DFT results

formula  space group  theory  remark  heat of formation [eV atom⁻¹]
LaCu2Zn2B  P4/mmm  AM05  -  -0.09
KLa2RuO6  C2/m  r2SCAN meta-GGA  not the ground state  -2.51
Ca4Sn2SeS7  Pm  DFT (PBEsol)  -  -1.43
Ti2VNi  P4/mmm  rVV10  -  -0.21
Cu2InAlS2Se2  P1  TM  -  -0.53
Si3GeN4O2  P1  DFT (PBEsol)  -  -1.39
Ag3NbS2Te2  C2  r2SCAN meta-GGA  -  -0.36
Ba4SbTe2I  I4/mmm  MS1  -  -1.75
Sc2InAuO6  P-1  r2SCAN meta-GGA  -  -2.42
Ba2V2Se2OF2  I4/mmm  GAM  not the ground state  -2.01
Ag6SbAsO8  P23  MACE-MPA-0 (machine-learned potential)  -  -0.72
Hf4SiC2P  P-6m2  BEEF-vdW  -  -0.96